Simulation summary

Within AM05, Ag3Bi2CuO6 [#7] (remark: doubtful: it includes the strain energy of another functional's geometry) is found to have an energy of mixing from Ag2BiO3 and Cu2BiO3 in the Pc structure of 19.49 meV/atom.